Calculated properties

Task: estimate the HSEsol result for PbK2I4 (#55).
Answer: enthalpy of formation -1.23 eV per atom

Q: What does r2SCAN meta-GGA give for Tl4WO5 (I4)?
A: The bulk modulus is 42 GPa.

Q: What does r2SCAN+rVV10 give for TiO2-II (Pbcn)?
A: The enthalpy of formation is -3.38 eV per atom.
In experiments on TiO2 (rutile, P42/mnm), the formation enthalpy is -944 kJ/mol (298 K).

Task: estimate the r2SCAN meta-GGA result for the (101) facet of AcGe3 (#139).
Answer: work function Φ 4.10 eV